Relaxed structures from a DFT study of Cd on Ga's site next to a vacancy of Ga in GaP (F-43m)

They can include metastable forms and reference structures, such as a clean host or a free molecule. Learned potentials proposed many of the starting structures, and made any amorphous part.

A periodic cell (CdGa126P128, charge -2), relaxed in r2SCAN:
255
Lattice="-10.9039 10.9039 10.9039 10.9039 -10.9039 10.9039 10.9039 10.9039 -10.9039" pbc="T T T"
P 9.531 9.545 -6.841
Ga 8.187 8.183 -5.47
Ga 13.617 8.176 -5.47
Ga 10.889 10.905 -5.476
Ga 8.167 13.637 -5.464
P 6.814 4.095 -4.097
P 4.099 6.83 -4.096
P 9.541 6.811 -4.097
P 6.822 9.544 -4.095
P 12.251 9.541 -4.103
P 4.088 12.258 -4.079
P 6.806 14.999 -4.089
Ga 5.438 2.733 -2.735
Ga 10.915 2.723 -2.723
Ga 8.178 5.454 -2.73
Ga 13.627 5.465 -2.72
Ga 5.461 8.185 -2.73
Ga 10.89 8.185 -2.73
Ga 2.728 10.898 -2.718
Ga 8.172 10.917 -2.731
Ga 5.436 13.644 -2.723
Ga 16.422 2.722 -2.617
P 6.804 1.371 -1.366
P 4.091 4.11 -1.365
P 9.541 4.089 -1.365
P 14.984 4.123 -1.357
P 1.366 6.82 -1.354
P 6.819 6.82 -1.362
P 12.251 6.828 -1.364
P 4.096 9.54 -1.354
P 9.527 9.548 -1.363
P 6.806 12.278 -1.36
P 4.063 15.012 -1.362
P 1.372 12.258 -1.348
Ga 2.692 2.722 -0.05
Ga 16.405 0.104 -0.046
Ga 8.171 2.731 -0.002
Ga 13.64 2.743 0.001
Ga 18.968 2.726 -0.04
Ga 5.452 5.462 0.003
Ga 10.896 5.459 0.003
Ga 2.734 8.175 0.014
Ga 8.172 8.183 0.008
Ga 13.609 8.192 0.006
Ga 0.029 10.894 0.03
Ga 5.457 10.906 0.012
Ga 10.886 10.904 0.011
Ga 2.728 13.633 0.015
Ga 5.449 16.344 0.011
Ga 2.689 19.082 -0.001
P 9.536 1.35 1.344
P 4.055 1.365 1.339
P 1.348 4.083 1.35
P 4.077 17.71 1.347
P 1.296 20.419 1.298
P 14.985 1.376 1.366
P 20.31 1.44 1.386
P 6.809 4.094 1.371
P 12.259 4.093 1.36
P -1.355 6.82 1.368
P 4.1 6.825 1.388
P 9.535 6.82 1.371
P 1.413 9.546 1.415
P 6.819 9.546 1.38
P 12.251 9.548 1.374
P -1.35 12.258 1.374
P 4.106 12.271 1.387
P 9.536 12.267 1.381
P 1.355 15.006 1.357
P 6.817 14.984 1.38
Ga 2.657 -0.023 2.659
Ga 8.169 -0.008 2.711
Ga 13.636 0.012 2.717
Ga 19.047 0.014 2.708
Ga -0.052 2.722 2.694
Ga 5.428 2.715 2.709
Ga 10.903 2.705 2.703
Ga 16.349 2.746 2.718
Ga 2.714 5.441 2.715
Ga 8.176 5.457 2.741
Ga 13.625 5.458 2.725
Ga 0.012 8.175 2.736
Ga 10.889 8.186 2.749
Ga -2.72 10.898 2.73
Ga 0.014 13.633 2.73
Ga 2.728 16.352 2.73
Ga -0.003 19.082 2.69
Ga 5.468 8.188 2.765
Ga 2.802 10.903 2.804
Ga 8.191 10.89 2.764
Ga 5.475 13.611 2.773
P 6.804 -4.081 4.083
P 12.272 -4.062 4.07
P 4.054 -1.357 4.056
P 9.537 -1.362 4.08
P 15.002 -1.357 4.073
P 6.798 1.35 4.071
P 1.337 1.365 4.057
P 12.264 1.359 4.087
P 17.692 1.368 4.096
P 9.534 4.047 4.061
P -1.367 4.11 4.093
P 4.083 4.087 4.084
P 14.985 4.096 4.094
P -4.098 6.83 4.1
P 1.386 6.825 4.101
P 6.829 6.83 4.128
P 12.262 6.806 4.089
P -1.356 9.54 4.098
P 9.555 9.544 4.13
P -4.081 12.258 4.09
P 1.385 12.271 4.108
P 6.881 12.278 4.148
P -1.364 15.012 4.065
P 4.1 14.993 4.101
P 1.346 17.71 4.079
P 4.223 9.571 4.225
Ga 10.913 -5.419 5.431
Ga 8.175 -2.726 5.448
Ga 13.642 -2.714 5.438
Ga 5.43 -0.014 5.432
Ga 10.904 -0.005 5.448
Ga 2.707 2.715 5.429
Ga 8.169 2.7 5.438
Ga 10.932 5.371 5.408
Ga -2.724 13.644 5.438
Ga 5.472 -5.459 5.473
Ga 16.352 0.004 5.453
Ga 13.64 2.713 5.452
Ga 5.452 5.445 5.453
Ga 0.002 5.462 5.454
Ga 16.34 5.464 5.458
Ga 8.235 8.146 5.523
Ga -2.731 8.185 5.462
Ga 2.763 8.188 5.469
Ga 13.592 8.195 5.47
Ga 0.01 10.906 5.459
Ga 2.772 13.611 5.477
Ga 0.009 16.344 5.451
Ga 5.667 10.945 5.669
P 6.823 -6.82 6.825
P 12.269 -6.766 6.786
P 4.081 -4.081 6.806
P 9.539 -4.079 6.815
P 6.807 -1.361 6.808
P 12.271 -1.362 6.813
P 4.07 1.35 6.8
P -1.368 1.371 6.805
P 9.539 1.351 6.814
P 1.369 4.094 6.81
P 6.8 4.052 6.802
P 12.28 4.059 6.818
P 9.566 6.673 6.757
P -1.363 6.82 6.82
P 4.126 6.83 6.831
P 14.973 6.826 6.819
P -4.097 9.544 6.823
P 1.378 9.546 6.82
P 12.216 9.552 6.807
P -1.361 12.278 6.808
P 1.379 14.984 6.819
P 9.452 12.199 6.903
P 4.146 12.278 6.882
P 7.214 9.471 7.216
Ga 10.739 8.19 8.097
Ga 8.182 -5.462 8.184
Ga 13.63 -5.438 8.166
Ga 5.447 -2.726 8.177
Ga 10.908 -2.728 8.179
Ga 2.71 -0.008 8.171
Ga 8.181 -0.01 8.182
Ga -0.003 2.731 8.172
Ga 5.436 2.7 8.17
Ga 10.907 2.708 8.183
Ga 8.167 5.399 8.169
Ga -2.732 5.454 8.179
Ga 2.74 5.457 8.178
Ga 13.583 5.487 8.18
Ga 5.521 8.146 8.237
Ga -5.472 8.183 8.188
Ga 0.006 8.183 8.174
Ga -2.732 10.917 8.173
Ga 2.762 10.89 8.192
P 8.953 9.536 8.955
P 9.531 -6.832 9.533
P 6.813 -4.079 9.54
P 4.078 -1.362 9.539
P 1.342 1.35 9.538
P 6.812 1.351 9.54
P 4.059 4.047 9.536
P -1.367 4.089 9.543
P 9.543 4.064 9.545
P -4.098 6.811 9.543
P 1.37 6.82 9.537
P 12.186 6.873 9.509
P -6.843 9.545 9.532
P -1.364 9.548 9.528
P 6.902 12.199 9.453
P 1.38 12.267 9.538
P 9.556 -1.362 9.558
P 6.755 6.673 9.567
P 4.129 9.544 9.556
Cd 10.648 10.915 10.649
Ga 8.095 8.19 10.74
Ga 10.882 -5.469 10.884
Ga 5.429 -5.419 10.915
Ga 8.178 -2.728 10.91
Ga 5.446 -0.005 10.905
Ga -2.725 2.723 10.916
Ga 2.701 2.704 10.905
Ga 8.181 2.708 10.909
Ga 5.406 5.371 10.933
Ga 0.002 5.459 10.898
Ga 10.887 5.472 10.889
Ga -2.732 8.185 10.892
Ga 2.748 8.186 10.891
Ga -5.478 10.905 10.891
Ga 0.009 10.904 10.887
P 9.507 6.873 12.187
P 6.806 9.552 12.218
P 6.785 -6.766 12.27
P 4.069 -4.062 12.274
P 6.812 -1.362 12.273
P 4.086 1.359 12.265
P 1.359 4.093 12.261
P 6.816 4.059 12.281
P -1.366 6.828 12.253
P 4.087 6.806 12.264
P -4.104 9.541 12.253
P 1.372 9.548 12.253
Ga 8.164 -5.438 13.632
Ga 5.437 -2.714 13.643
Ga 2.716 0.012 13.637
Ga -0.001 2.743 13.642
Ga 5.45 2.713 13.641
Ga -2.722 5.465 13.628
Ga 2.723 5.458 13.626
Ga 8.179 5.487 13.584
Ga -5.471 8.176 13.619
Ga 0.004 8.192 13.61
Ga 5.468 8.195 13.593
P 4.072 -1.357 15.003
P 1.365 1.376 14.987
P -1.358 4.123 14.986
P 4.092 4.096 14.986
P 6.817 6.826 14.974
Ga 5.457 5.464 16.342
Ga 5.452 0.004 16.353
Ga -0.047 0.104 16.406
Ga -2.619 2.722 16.424
Ga 2.716 2.746 16.351
P 4.095 1.368 17.694
Ga 2.706 0.014 19.049
Ga -0.041 2.726 18.97
P 1.385 1.44 20.312

A periodic cell (CdGa126P128, charge -3, net moment 1 μB), relaxed in r2SCAN:
255
Lattice="-10.9039 10.9039 10.9039 10.9039 -10.9039 10.9039 10.9039 10.9039 -10.9039" pbc="T T T"
P 9.536 9.543 -6.835
Ga 8.187 8.184 -5.468
Ga 13.63 8.169 -5.456
Ga 10.896 10.901 -5.472
Ga 8.167 13.634 -5.462
P 6.816 4.093 -4.094
P 4.097 6.827 -4.095
P 9.542 6.813 -4.094
P 14.994 6.81 -4.09
P 6.818 9.544 -4.095
P 12.26 9.539 -4.097
P 4.081 12.265 -4.08
P 9.536 12.269 -4.097
P 6.808 14.997 -4.086
Ga 10.914 2.72 -2.719
Ga 13.635 5.449 -2.715
Ga 8.179 5.454 -2.729
Ga 5.458 8.184 -2.73
Ga 10.899 8.181 -2.728
Ga 2.722 10.901 -2.719
Ga 8.176 10.909 -2.73
Ga 5.446 13.633 -2.722
Ga 16.43 2.676 -2.633
P 6.805 1.365 -1.366
P 12.281 1.361 -1.363
P 4.102 4.114 -1.368
P 9.541 4.089 -1.363
P 14.995 4.097 -1.364
P 1.361 6.812 -1.361
P 6.823 6.825 -1.363
P 12.259 6.82 -1.363
P 4.091 9.54 -1.358
P 9.537 9.545 -1.362
P 1.364 12.265 -1.355
P 6.813 12.268 -1.359
P 4.082 14.995 -1.36
Ga 16.425 0.085 -0.059
Ga 2.71 2.729 -0.047
Ga 8.171 2.725 -0.004
Ga 13.645 2.734 0.003
Ga 18.977 2.705 -0.036
Ga 5.456 5.463 -0.003
Ga 10.899 5.457 0.006
Ga 16.333 5.467 0.009
Ga 2.724 8.171 0.002
Ga 8.177 8.185 0.009
Ga 13.613 8.189 0.007
Ga 0.01 10.898 0.011
Ga 5.456 10.901 0.011
Ga 10.894 10.907 0.011
Ga 2.731 13.627 0.013
Ga 5.459 16.34 0.012
Ga 2.713 19.071 0.015
P 4.064 1.362 1.348
P 9.538 1.356 1.353
P 14.996 1.363 1.361
P 20.336 1.45 1.406
P 1.351 4.08 1.353
P 6.809 4.087 1.361
P 12.264 4.09 1.363
P -1.362 6.812 1.362
P 4.09 6.817 1.37
P 9.538 6.819 1.371
P 1.38 9.542 1.382
P 6.817 9.543 1.377
P 12.255 9.546 1.373
P -1.356 12.265 1.366
P 4.099 12.266 1.379
P 9.539 12.265 1.378
P 1.363 14.994 1.365
P 6.821 14.98 1.376
P 4.097 17.7 1.361
P 1.358 20.399 1.36
Ga 2.692 -0.029 2.694
Ga 8.172 -0.005 2.719
Ga 13.638 0.012 2.717
Ga 19.059 0.02 2.708
Ga -0.049 2.729 2.711
Ga 5.431 2.715 2.711
Ga 10.902 2.717 2.715
Ga 16.348 2.739 2.717
Ga 2.711 5.44 2.712
Ga 8.168 5.452 2.73
Ga 13.619 5.461 2.732
Ga 0.001 8.171 2.726
Ga 5.452 8.179 2.746
Ga -2.721 10.901 2.724
Ga 0.012 13.627 2.733
Ga 2.736 16.345 2.737
Ga 0.014 19.071 2.715
Ga 10.884 8.194 2.754
Ga 2.759 10.894 2.761
Ga 8.182 10.899 2.765
Ga 5.478 13.605 2.765
P 6.813 -4.094 4.092
P 12.27 -4.07 4.072
P 4.082 -1.363 4.083
P 9.538 -1.363 4.084
P 14.999 -1.359 4.078
P 1.346 1.362 4.065
P 6.805 1.357 4.08
P 12.264 1.36 4.088
P 17.693 1.366 4.1
P -1.369 4.114 4.104
P 4.081 4.084 4.082
P 9.535 4.068 4.072
P 14.984 4.095 4.094
P -4.097 6.827 4.098
P 1.369 6.817 4.092
P 6.819 6.815 4.096
P 12.259 6.815 4.094
P -1.36 9.54 4.093
P 9.542 9.546 4.125
P 4.141 9.557 4.142
P -4.081 12.265 4.082
P 1.377 12.266 4.101
P 6.843 12.265 4.136
P -1.361 14.995 4.084
P 4.1 14.984 4.101
P 1.36 17.7 4.099
Ga 13.638 -2.717 5.44
Ga 5.446 -0.01 5.447
Ga 2.709 2.715 5.433
Ga 8.169 2.718 5.445
Ga 10.896 5.426 5.436
Ga 5.444 5.453 5.446
Ga -2.723 13.633 5.448
Ga 5.475 -5.476 5.477
Ga 8.18 -2.733 5.453
Ga 10.902 -0.001 5.45
Ga 16.346 0.007 5.454
Ga 13.627 2.726 5.454
Ga -0.005 5.463 5.458
Ga 16.342 5.461 5.458
Ga -2.732 8.184 5.46
Ga 2.745 8.179 5.453
Ga 8.147 8.199 5.506
Ga 13.595 8.2 5.475
Ga 0.01 10.901 5.457
Ga 2.764 13.605 5.479
Ga 0.01 16.34 5.461
Ga 5.578 10.861 5.579
P 12.269 -6.778 6.79
P 9.539 -4.091 6.815
P 6.814 -1.365 6.816
P 12.267 -1.364 6.814
P 4.078 1.357 6.806
P 9.538 1.36 6.815
P 1.359 4.087 6.81
P 6.805 4.076 6.807
P 12.266 4.081 6.816
P -1.364 6.825 6.825
P 4.095 6.815 6.82
P 9.538 6.762 6.775
P 14.979 6.822 6.818
P -4.096 9.544 6.82
P 1.375 9.543 6.819
P 12.229 9.546 6.822
P -1.361 12.268 6.815
P 4.135 12.265 6.845
P 1.375 14.98 6.822
P 6.825 14.968 6.826
P 9.444 12.172 6.934
P 6.986 9.571 6.987
Ga 5.504 8.199 8.149
Ga 8.183 -5.48 8.184
Ga 13.629 -5.446 8.163
Ga 5.452 -2.733 8.181
Ga 10.903 -2.734 8.175
Ga 2.718 -0.005 8.173
Ga 8.18 -0.005 8.181
Ga -0.006 2.725 8.172
Ga 5.443 2.718 8.17
Ga 10.902 2.725 8.182
Ga 8.169 5.449 8.17
Ga -2.73 5.454 8.181
Ga 2.728 5.452 8.17
Ga 13.61 5.465 8.187
Ga -5.47 8.184 8.188
Ga 0.008 8.185 8.179
Ga 10.807 8.181 8.175
Ga -2.731 10.909 8.177
Ga 2.763 10.899 8.183
Ga -5.463 13.634 8.169
P 9.253 9.507 9.255
P 6.932 12.172 9.446
P 9.534 -6.843 9.535
P 6.813 -4.091 9.54
P 4.083 -1.363 9.54
P 9.546 -1.366 9.547
P 1.351 1.356 9.539
P 6.813 1.36 9.539
P -1.365 4.089 9.543
P 4.07 4.068 9.537
P 9.539 4.086 9.541
P -4.095 6.813 9.543
P 1.369 6.819 9.54
P 6.773 6.762 9.54
P 12.243 6.83 9.531
P -6.837 9.543 9.538
P -1.364 9.545 9.538
P 4.124 9.546 9.544
Cd 10.745 10.898 10.746
Ga 8.174 8.181 10.808
Ga 10.881 -5.479 10.883
Ga 8.174 -2.734 10.905
Ga 5.449 -0.001 10.903
Ga -2.721 2.72 10.916
Ga 2.713 2.717 10.903
Ga 8.181 2.725 10.903
Ga 5.435 5.426 10.898
Ga 0.004 5.457 10.901
Ga 10.901 5.464 10.903
Ga -2.729 8.181 10.9
Ga 2.752 8.194 10.885
Ga -5.474 10.901 10.897
Ga 0.009 10.907 10.895
P 9.53 6.83 12.244
P 6.82 9.546 12.23
P 6.788 -6.778 12.271
P 4.071 -4.07 12.272
P 6.812 -1.364 12.269
P 4.087 1.36 12.265
P 1.361 4.09 12.265
P 6.814 4.081 12.268
P -1.365 6.82 12.261
P 4.093 6.815 12.26
P -4.099 9.539 12.262
P 1.372 9.546 12.256
Ga 8.162 -5.446 13.631
Ga 5.438 -2.717 13.639
Ga 2.716 0.012 13.64
Ga 0.002 2.734 13.647
Ga 5.453 2.726 13.629
Ga -2.717 5.449 13.636
Ga 2.73 5.461 13.621
Ga 8.185 5.465 13.611
Ga -5.458 8.169 13.632
Ga 0.005 8.189 13.614
Ga 5.473 8.2 13.597
P 4.077 -1.359 15
P 1.359 1.363 14.997
P -1.366 4.097 14.997
P 4.092 4.095 14.985
P 6.817 6.822 14.98
Ga 5.453 0.007 16.348
Ga 2.716 2.739 16.35
Ga 0.007 5.467 16.335
Ga 5.457 5.461 16.344
Ga -0.061 0.085 16.426
Ga -2.634 2.676 16.432
P 4.099 1.366 17.694
Ga -0.038 2.705 18.978
Ga 2.707 0.02 19.06
P 1.405 1.45 20.337

A periodic cell (CdGa126P128, charge -4), relaxed in r2SCAN:
255
Lattice="-10.9039 10.9039 10.9039 10.9039 -10.9039 10.9039 10.9039 10.9039 -10.9039" pbc="T T T"
Ga 10.903 8.192 -8.178
Ga 8.184 10.911 -8.165
P 6.807 6.825 -6.777
P 12.257 6.818 -6.81
P 9.547 9.537 -6.821
P 6.81 12.262 -6.81
Ga 16.349 5.453 -5.453
Ga 10.89 10.911 -5.459
Ga 8.185 13.62 -5.46
Ga 10.87 5.48 -5.425
Ga 13.618 8.184 -5.448
Ga 8.119 8.27 -5.394
Ga 5.527 10.842 -5.375
P 6.804 4.124 -4.079
P 12.257 4.104 -4.079
P 9.502 6.825 -4.082
P 12.253 9.541 -4.087
P 9.535 12.262 -4.084
P 4.193 6.921 -3.96
P 6.703 9.418 -3.978
Ga 8.1 10.842 -2.801
Ga 10.895 2.736 -2.711
Ga 5.445 2.767 -2.719
Ga 13.618 5.46 -2.716
Ga 10.861 8.18 -2.725
Ga 2.834 10.86 -2.65
Ga 5.458 13.601 -2.733
Ga 2.73 16.344 -2.721
Ga 8.101 5.526 -2.642
P 4.368 9.512 -1.643
P 6.685 6.922 -1.467
P 1.366 1.373 -1.365
P 6.814 1.374 -1.363
P 12.27 1.36 -1.362
P 4.093 4.127 -1.368
P 9.534 4.094 -1.368
P 14.991 4.09 -1.362
P 12.252 6.819 -1.362
P 9.5 9.535 -1.369
P 1.368 12.258 -1.365
P 6.835 12.271 -1.37
P 4.089 14.982 -1.364
P 1.365 17.717 -1.359
Ga 8.093 8.105 -0.065
Cd 2.856 8.273 -0.131
Ga 5.375 10.86 -0.109
Ga 0.005 0.011 -0.004
Ga 5.456 0.013 -0.001
Ga 10.917 -0.009 0.009
Ga 16.353 -0.007 0.011
Ga 8.196 2.725 0.008
Ga 13.632 2.721 0.009
Ga 19.076 2.718 -0.008
Ga 2.747 2.762 -0.022
Ga 10.884 5.449 0.006
Ga 5.544 5.498 -0.035
Ga 13.618 8.175 -0.004
Ga 0.004 10.922 0.028
Ga 10.868 10.882 -0.024
Ga 2.719 13.611 0.006
Ga 8.173 13.624 -0.028
Ga 5.446 16.344 -0.005
Ga -0.007 16.358 0.01
P 6.791 9.54 1.324
P 6.816 -1.36 1.363
P 12.275 -1.367 1.374
P 17.716 -1.363 1.376
P -1.362 1.367 1.361
P 4.09 1.373 1.36
P 9.555 1.351 1.367
P 14.993 1.359 1.373
P 1.371 4.103 1.354
P 6.834 4.065 1.365
P 12.267 4.088 1.365
P 4.169 6.744 1.401
P -1.345 6.817 1.354
P 9.53 6.822 1.358
P 12.255 9.537 1.354
P 1.321 9.595 1.404
P 4.09 12.258 1.357
P 9.53 12.261 1.353
P 1.358 14.996 1.367
P 6.813 14.987 1.357
P -1.369 17.721 1.372
P 4.085 17.717 1.36
Ga 10.912 -2.739 2.738
Ga 2.73 0.011 2.72
Ga 8.191 -0.006 2.735
Ga 0.015 2.742 2.71
Ga 5.468 2.728 2.726
Ga 10.916 2.714 2.738
Ga 16.37 2.721 2.733
Ga 8.184 5.443 2.718
Ga -2.71 5.462 2.713
Ga 2.773 5.457 2.711
Ga 13.633 5.454 2.722
Ga 0.006 8.213 2.719
Ga 5.466 8.155 2.701
Ga 10.891 8.165 2.717
Ga -2.729 10.918 2.735
Ga 2.697 10.922 2.722
Ga 8.145 10.876 2.686
Ga -0.015 13.643 2.74
Ga 5.433 13.618 2.711
Ga 2.715 16.358 2.732
Ga 16.354 -2.724 2.768
Ga 13.653 -0.022 2.761
Ga -2.754 16.383 2.759
P 12.271 -4.082 4.099
P 4.086 -1.361 4.09
P 9.551 -1.364 4.097
P 14.998 -1.369 4.129
P 1.365 1.367 4.087
P 6.82 1.354 4.097
P 12.276 1.358 4.099
P -1.358 4.093 4.083
P 4.094 4.068 4.105
P 9.548 4.083 4.094
P 14.996 4.098 4.078
P -4.085 6.817 4.085
P 1.371 6.817 4.071
P 6.836 6.814 4.101
P 12.268 6.816 4.09
P -1.379 9.545 4.104
P 4.087 9.54 4.068
P 9.532 9.54 4.078
P -4.095 12.278 4.096
P 1.357 12.292 4.11
P 6.809 12.26 4.076
P -1.375 15.007 4.1
P 4.086 14.996 4.09
Ga 8.176 -2.733 5.442
Ga -5.444 5.448 5.449
Ga 5.461 5.45 5.443
Ga 0.013 5.462 5.435
Ga 2.729 8.183 5.431
Ga 5.44 10.896 5.433
Ga 10.894 10.897 5.438
Ga 8.169 13.62 5.438
Ga 16.271 -5.378 5.528
Ga 13.694 -2.799 5.536
Ga 5.456 -0.005 5.458
Ga 10.943 -0.028 5.485
Ga 2.733 2.718 5.457
Ga 8.191 2.716 5.46
Ga 13.657 2.72 5.456
Ga 10.912 5.444 5.458
Ga -2.734 8.187 5.459
Ga 8.187 8.17 5.453
Ga -0.01 10.918 5.454
Ga 2.713 13.649 5.465
Ga -2.753 13.663 5.478
P 4.085 -4.086 6.818
P 9.528 -4.09 6.793
P 6.82 -1.366 6.818
P 12.305 -1.364 6.838
P 4.088 1.353 6.825
P 9.553 1.357 6.82
P 14.999 1.368 6.794
P -4.085 4.088 6.81
P 1.365 4.091 6.811
P 6.819 4.086 6.818
P 12.272 4.083 6.816
P -6.814 6.813 6.816
P -1.36 6.817 6.81
P 4.09 6.816 6.807
P 9.55 6.815 6.823
P -4.097 9.546 6.822
P 1.363 9.543 6.809
P 6.811 9.538 6.809
P -6.816 12.278 6.815
P -1.371 12.278 6.82
P 4.086 12.268 6.811
P 9.532 12.258 6.809
P 6.811 14.99 6.81
Ga 13.664 -5.406 8.085
Ga 8.186 -5.454 8.168
Ga 5.455 -2.727 8.179
Ga 10.928 -2.749 8.163
Ga 2.714 -0.008 8.179
Ga 8.196 -0.008 8.189
Ga -0.007 2.721 8.163
Ga 5.454 2.723 8.181
Ga 10.918 2.714 8.196
Ga -2.724 5.448 8.169
Ga 2.728 5.454 8.171
Ga 8.178 5.453 8.184
Ga -5.455 8.179 8.18
Ga 0.002 8.181 8.174
Ga 5.45 8.177 8.174
Ga 10.908 8.179 8.184
Ga -2.731 10.916 8.184
Ga 2.726 10.903 8.177
Ga 8.171 10.899 8.173
Ga 5.448 13.627 8.175
P 9.524 -6.836 9.535
P 12.228 -4.159 9.46
P 6.822 -4.088 9.539
P 4.087 -1.366 9.541
P 9.561 -1.364 9.542
P 1.352 1.359 9.54
P 6.818 1.364 9.543
P -1.353 4.098 9.537
P 4.087 4.09 9.542
P 9.539 4.092 9.543
P -4.09 6.813 9.539
P 1.368 6.82 9.54
P 6.811 6.818 9.544
P -6.815 9.547 9.54
P -1.362 9.543 9.541
P 4.088 9.538 9.542
P 9.539 9.543 9.543
P 6.804 12.257 9.541
Ga 5.458 -5.45 10.901
Ga 10.918 -5.447 10.856
Ga 8.198 -2.721 10.9
Ga 5.452 -0.001 10.903
Ga 2.716 2.721 10.9
Ga 8.164 2.745 10.916
Ga 0.003 5.454 10.9
Ga 5.441 5.46 10.915
Ga -8.175 8.182 10.901
Ga -2.727 8.176 10.902
Ga 2.73 8.175 10.915
Ga 8.173 8.184 10.915
P 6.818 -6.812 12.264
P 4.089 -4.084 12.261
P 6.82 -1.36 12.266
P 4.087 1.36 12.263
P 9.519 1.388 12.272
P 1.36 4.088 12.266
P 6.804 4.104 12.276
P -1.365 6.816 12.265
P 4.087 6.819 12.281
P -9.535 9.545 12.26
Ga 5.455 -2.723 13.627
Ga 2.716 -0.009 13.616
Ga -0.013 2.714 13.616
Ga 5.437 2.736 13.638
Ga -2.733 5.444 13.621
Ga 2.719 5.449 13.648
Ga -5.458 8.179 13.624
P 4.088 -1.361 14.991
P 1.358 1.351 14.978
P -1.369 4.083 14.985
P 4.093 4.094 14.999
P -4.098 6.815 14.983
Ga 2.717 2.725 16.337
Ga 0.007 5.443 16.349
Ga 2.727 -2.728 16.356
Ga 5.445 0.012 16.36
P 1.362 -1.36 17.717
P 1.36 4.065 17.699
Ga 2.726 0.013 19.077
Ga -0.001 2.728 19.065
